Calculated properties

With PBEsol, we obtain for a neutral tungsten-site vacancy (next to 8 W) in TiTa2W5 in I4/mmm (pure-element reservoirs, 32-atom supercell) a defect formation energy of 5.09 eV.

With SCAN+rVV10, we obtain for neutral tantalum on the titanium site (site 2 of 3) in Ti3TaAl2N2 in P3m1 (pure-element reservoirs, 32-atom supercell) (remark: doubtful: it includes the strain energy of another functional's geometry) a defect formation energy of 1.02 eV.

Calculations on a neutral rhodium-site vacancy in Rh2Pt3 in I4/mmm (supercell size: 45 atoms, chemical potential limit: Rh-rich) with r2SCAN+SOC yield a defect formation energy of 0.95 eV.

With MACE-MPA-0+D3(BJ) (machine-learned potential), we obtain for neutral sulfur on the selenium site in a sheet of ordered GaTe0.25Se0.25S0.5 (pure-element reservoirs, 32-atom supercell) a defect formation energy of -0.24 eV.

With HSE06, we obtain for neutral selenium on the silicon site in Ag2HgSiSe2Te2 in C2 (pure-element reservoirs, 32-atom supercell) (remark: doubtful: it includes the strain energy of another functional's geometry) a defect formation energy of 2.59 eV.

With PBEsol, we obtain for a neutral indium-site vacancy in Zr2InC in R-3m (pure-element reservoirs, 52-atom supercell) a defect formation energy of 2.31 eV.

With r2SCAN, we obtain for neutral titanium on the gold site (next to 2 Au, 2 Ti and 8 Zn) in TiAu2Zn2 in Cmcm (pure-element reservoirs, 30-atom supercell) a defect formation energy of 0.70 eV.

With HSE06, we obtain for a neutral aluminum-site vacancy (site 2 of 4) in Rh2Ni5Al7 in P2/m (pure-element reservoirs, 28-atom supercell) (remark: doubtful: it includes the strain energy of another functional's geometry) a defect formation energy of 2.84 eV.